Calculated properties

We ran r2SCAN+U on MnRhTeO6 (P-31c) (remark: may be too low, without LO-TO splitting) and found that its maximum phonon frequency is 656 1/cm. When tetragonal Ga2MgTe4 (I-4, No. 82) is calculated with r2SCAN+rVV10 and r2SCAN, the band center of the strongest IR absorption is 244 1/cm, the maximum IR mode intensity is 459 km/mol, the IR intensity summed over all modes is 1358 km/mol and the highest polar longitudinal optical phonon frequency is 272 1/cm. We ran r2SCAN+rVV10 on Ba4Se3S (R-3m) and found that its hull distance is 3 meV atom⁻¹, its crystal binding energy relative to isolated atoms is 4.92 eV atom⁻¹ and its D_calc is 4.83 g/cm3. We ran DFT (r2SCAN) on Mg2PN3 (Cmc21) and found that its m_h* (Fröhlich model) is 1.5 m_0 and its m_e* (Fröhlich model) is 0.40 m_0. When tetragonal Al3RuSc4 (P4/mmm, No. 123) is calculated with DFT (r2SCAN), the maximum phonon frequency is 353 1/cm, the centroid of the phonon DOS is 216 1/cm, the Debye temp. (from avg. phonon frequency) is 414 K, the widest phononic band gap is 0 1/cm, the zero-point energy correction is 40.2 meV atom⁻¹ and the specific isochoric heat capacity c_v at T = 298 K is 0.500 kJ/(kg K). We ran HSE06 + spin-orbit coupling on conduction-band electrons in orthorhombic Ca2SrTe3 (Immm, No. 71) and found that its absolute Seebeck coefficient S(T = 300 K) at doping level N = 1e+18 cm⁻³ is -477 μV/K, its absolute Seebeck coefficient S(T = 300 K) at doping level N = 1e+19 cm⁻³ is -282 μV/K, its absolute Seebeck coefficient S(T = 300 K) at doping level N = 1e+20 cm⁻³ is -111 μV/K and its absolute Seebeck coefficient S(T = 300 K) at doping level N = 1e+21 cm⁻³ is -28 μV/K. When Rb3NaRu2O8 (P-3m1) is calculated with DFT (r2SCAN), the maximum phonon frequency is 888 1/cm and the maximum longitudinal phonon frequency at the Gamma point is 886 1/cm. We ran r2SCAN + spin-orbit coupling on conduction-band electrons in orthorhombic BaBe2O7Si2 (Pmn2_1, No. 31) and found that its maximum S²σ/τ at 300 K is 2.8 ×10¹⁰ W/(m K² s), its maximum S²σ/τ at 600 K is 7.7 ×10¹⁰ W/(m K² s) and its maximum S²σ/τ at 900 K is 14 ×10¹⁰ W/(m K² s).